Formula  Symmetry  Method  Result  lab value
cubic aluminium nitride  F-43m, #216  PBEsol  volumetric mass density 3.245 g cm⁻³; average nearest-neighbor distance 1.896 Å; a-axis length 4.378 Å; mean distance between the nitrogen site and the 4 closest atoms 1.896 Å  a = 4.38 Å (zincblende); AlN (hexagonal, P63mc): density 3.25 g/cm³ (293 K)
HfGe3O8  Immm  PBEsol  E_form -2.2 eV atom⁻¹  -